{"compound": "otherwise H-passivated Si(001)-(2×1) surface", "system": "band of the Ge-H stretch of GeH bonded to Ge and two Si (one mode per cell) at the reacting site after the step GeH4(g) → GeH3* + H* (at the two atoms of one dimer (bare Ge and bare Ge)), slab model with a cell area of 2.4 nm²", "method": "r2SCAN+rVV10", "remark": "the product may have lower forms", "d_avg of the bonds involved in the stretching mode [Å]": 1.540, "longitudinal Cartesian force constant between the bonded atoms [eV/Å²]": 15.0}
{"compound": "alpha-cristobalite SiO₂ (101) surface carrying 4.9 × 10¹⁴ single silanols/cm²", "system": "band of the Si-O stretch of O bonded to Hf and Si (mixed with the Hf-O stretch of O bonded to Hf and Si; one mode per cell) at the reacting site after the step Hf-O-H* + ZrCl4 → Hf-O-ZrCl3* + HCl (earlier: HfCl4 binds at O-H and loses Cl as HCl, then H2O replaces the grafted group's Cl with OH, releasing HCl (three times)), slab model with a cell area of 1.6 nm²", "method": "r2SCAN+rVV10", "remark": "the product may have lower forms", "d_avg of the bonds involved in the stretching mode [Å]": 1.618, "longitudinal Cartesian force constant between the bonded atoms [eV/Å²]": 24.5, "share of the assigned vibration in the band [%]": 53}